When SrAl₂O₄ in C2, monoclinic is calculated with r2SCAN meta-GGA (remark: without LO-TO splitting), the maximum zone-center phonon frequency (no LO-TO splitting) is 924 1/cm.
We ran MACE-MPA-0 (machine-learned potential) on Hf₄PdAg in Cmmm, orthorhombic (remark: without LO-TO splitting) and found that its maximum zone-center phonon frequency (no LO-TO splitting) is 164 1/cm.
When ordered Ti₀.₅Zr₀.₅O₂ in Pmc2₁, orthorhombic is calculated with r2SCAN meta-GGA, the average volume per atom is 18.6 Å^3/atom.
When LaRhNi in Imma, orthorhombic is calculated with PET-OMat-S (machine-learned potential), the bulk modulus B is 113 GPa.